Simulation summary

| Compound | System | Functional | Remark | Result |
|---|---|---|---|---|
| hydroxylated monoclinic-phase HfO2(001) at 7.6 bridging OH per nm² | reaction O-H* + O-AlMe(OiPr)* → (O)2Al(OiPr)* + CH4 (later ligand exchange; following O-H* + AlMe2(OiPr) → O-AlMe(OiPr)* + CH4; the grafted Al is bonded to two O and one OH of the surface), 1.06 nm² surface cell | r2SCAN+rVV10 | - | highest occupied level of the slab (before the step, relative to vacuum) -6.45 eV; lowest unoccupied level of the slab (before the step, relative to vacuum) -2.20 eV; change in the cell's outward dipole (at the transition state, from the surface before the step) 0.28 e Å |
| bare (110)-oriented NiAl surface | ordered monolayer of the amine C4H11N (R-NH2 → RNH2*, R = butyl), coverage 3.46 molecules nm⁻², 2 per surface cell | optB88-vdW on rev-vdW-DF2 geometries | this kind of calculation missed its lab check; such changes were mostly too negative; noisy by about 0.05 eV | change in work function on coating -2.46 eV |
| amorphous Ga-Zn oxide (Ga:Zn = 2:1) | O atom (of a hydroxyl; neighbours Ga at 1.94 Å (which has 4 O), Zn at 2.11 Å (4 O), Zn at 2.14 Å (4 O); H at 0.974 Å; 0.97 Å from the defect) at interstitial H (charge +1; as a hydroxyl; nearest metals Ga at 2.4 Å, Zn at 2.5 Å, Zn at 2.6 Å, Ga at 2.8 Å and Ga at 3.1 Å) | r2SCAN with a full core hole | such values missed their lab check; a learned potential made the glass | shift of the onset of the O K-edge absorption (relative to the same atom without the defect) 2.30 eV; shift of the centroid of the O K-edge absorption (relative to the same atom without the defect) 0.68 eV |
| aqueous conversion of [MoO2(C2HO4)(C2H2O4)(C2O4)]⁻ (distorted octahedral, singlet, ligand bound by 4 carboxyl O, protonated at carboxyl O ×3) to [MoO2(C2HO4)3]⁻ (octahedral, singlet, ligand bound by 4 carboxyl O, protonated at carboxyl O ×3) | balanced by liquid water; ligand, in any protonation state: oxalate | LC-ωPBE-D3(BJ)/SMD//B3LYP-D4 with no outer waters | not checked against measurements | standard Gibbs energy change at 25 °C -2.1 kJ/mol |
| regular hafnium–oxygen bond near the interface of monoclinic HfO2(001) on amorphous SiO2 | 0.1 Å into the monoclinic HfO2 from interface 2, total charge 0, reaction: among the atoms of Hf-O + H2, a step that breaks Si-O and H-H and forms Si-H, Si-O and O-H | r2SCAN+rVV10 + transition-state theory with a kT/h prefactor | one path at one site in one model; a more direct path may be much lower; not checked against measurements | log10 of the zero-point-corrected forward rate per second (at 125 °C) -16.3; log10 of the zero-point-corrected forward rate per second (at 400 °C) -4.2; log10 of the zero-point-corrected reverse rate per second (at 125 °C) 4.3; log10 of the zero-point-corrected reverse rate per second (at 400 °C) 8.0 |
| the aqueous equilibrium [Sc(C6H4O2)(H2O)4]⁺ + C6H4O2²⁻ ⇌ [Sc(C6H4O2)2(H2O)2]⁻ + 2 H2O | ligand, in any protonation state: catecholate | PBE0-D3(BJ)/SMD//B3LYP-D4 with no outer waters | the same calculation in ωB97M-V/SMD missed its lab check; the method's mean absolute error on like measurements is 10.0 log units | log10 of the binding constant at 25 °C 26.9 |
| reaction H2* → 2 H* on Ru(10-15) precovered with 1.8 dmbd per nm² | 1.69 nm² cell, dmbd: 2,3-dimethylbutadiene | rev-vdW-DF2 | this method missed its lab check on clean surfaces' barriers; no saddle was found on the path | energy of the proposed path's top above the separately adsorbed products 0.76 eV; energy of the proposed path's top relative to the gas-phase reactant -0.55 eV |
| O interstitial defect near the Al2O3–Al0.25Ga0.75N(0001) interface | Al0.25Ga0.75N(0001) Ga-face/amorphous Al2O3, interface 1, 3.8 Å into the Al2O3, bonds to 2 Al + 1 O (q = 0), to 3 Al (q = -2) | TASK | one site in one model; the same calculation in HSE06 missed its lab check | effective correlation energy U (charge -1) -0.11 eV |